compound, space group, case, experimental value, method, remark, result
monoclinic Mg2Sc3GaO8, Cm, -, -, HISS, -, computed largest Eg near the Fermi energy 6.091 eV; computed ε(lowest unoccupied) − ε(highest occupied) 6.091 eV
tetragonal RbMnCl2Br, I4/mcm, "neutral V_Br center, simulation box of 30 atoms", -, DFT-HSE06, "doubtful: the moment doesn't fit the electron count, so bands are partly filled on this k-mesh", computed largest Eg near the Fermi energy 3.726 eV; computed ε(lowest unoccupied) − ε(highest occupied) 0.000 eV; total spin magnetic moment of the cell 0.752 μ_B; max. atomic spin moment ms 4.534 μ_B
chalcopyrite AgAlTe2, -, "P_Ag center, on 1 of 8 sublattice sites", undoped AgAlTe2 (I-42d): band gap 2.27 eV, DFT-HSE06, -, computed largest Eg near the Fermi energy 1.517 eV; computed ε(lowest unoccupied) − ε(highest occupied) 1.517 eV
CsSnGaF6, P1, "neutral F interstitial, 27-atom cell", -, HISS, doubtful, computed largest Eg near the Fermi energy 2.635 eV
elpasolite K2NaCrF6, -, "neutral F_i center, simulation box of 30 atoms", -, RS-DDH, doubtful, computed largest Eg near the Fermi energy 6.111 eV
σ-Ni2P2O7, -, -, -, DFT-r2SCAN, not the ground state, computed largest Eg near the Fermi energy 2.684 eV; computed ε(lowest unoccupied) − ε(highest occupied) 2.684 eV
monoclinic K2MoO2S2, C2/c, -, -, DFT-r2SCAN, -, computed largest Eg near the Fermi energy 2.308 eV; computed ε(lowest unoccupied) − ε(highest occupied) 2.308 eV
monoclinic In3GaAl2As6, Cm, "neutral Al_In center (site 1 of 3), simulation box of 36 atoms", -, DFT-HSE06, -, computed largest Eg near the Fermi energy 1.226 eV; computed ε(lowest unoccupied) − ε(highest occupied) 1.226 eV
Na3Ba3SbBi2, P31m, "Lu substituting for Ba, 1 in 9", -, DFT-HSE06, "doubtful: the moment doesn't fit the electron count, so bands are partly filled on this k-mesh", computed largest Eg near the Fermi energy 0.883 eV; computed ε(lowest unoccupied) − ε(highest occupied) 0.000 eV; total spin magnetic moment of the cell 0.750 μ_B; max. atomic spin moment ms 0.129 μ_B
rhombohedral CdHg2ZnS4, R3m, "neutral V_S center (next to 3 Cd and 1 Hg), simulation box of 32 atoms", -, evGW0@PBEsol, -, computed largest Eg near the Fermi energy 1.332 eV; computed ε(lowest unoccupied) − ε(highest occupied) 1.332 eV
Cu2HgSiS4, Pmn21, "C substituting for S (site 3 of 3), 6.25% C", -, DFT-HSE06, -, computed largest Eg near the Fermi energy 0.979 eV; computed ε(lowest unoccupied) − ε(highest occupied) 0.828 eV
Mg3Al2GeO8, Cm, -, -, DFT-HSE06, -, computed largest Eg near the Fermi energy 4.698 eV; computed ε(lowest unoccupied) − ε(highest occupied) 4.698 eV